Q: What does r2SCAN give for YScNb2O8 in P2?
A: The average bond length from Nb to its 6 closest atoms is 2.015 Å.

Task: estimate the PBEsol result for Ti2TaNbO8 in Immm.
Answer: average bond length from Nb to its 6 closest atoms 2.026 Å

Task: estimate the PBEsol result for Hf4TaNb3Re4 in P2/m.
Answer: average bond length from Nb to its 6 closest atoms 2.687 Å and average bond length from Ta to its 6 closest atoms 2.687 Å

Q: What does PBEsol give for NbWTi2O8 in Immm?
A: The average bond length from Nb to its 6 closest atoms is 2.032 Å.

Q: What does PBE give for HfTa2Nb3N6 in Cm?
A: The average bond length from Nb to its 6 closest atoms is 2.255 Å and the average bond length from Ta to its 6 closest atoms is 2.209 Å.

Q: What does PBE give for TaNb3Bi4 in C2?
A: The average bond length from Nb to its 6 closest atoms is 2.889 Å and the average bond length from Ta to its 6 closest atoms is 2.891 Å.

Q: What does PBE give for HfTa4NbN6 in Cm?
A: The average bond length from Nb to its 6 closest atoms is 2.284 Å and the average bond length from Ta to its 6 closest atoms is 2.221 Å.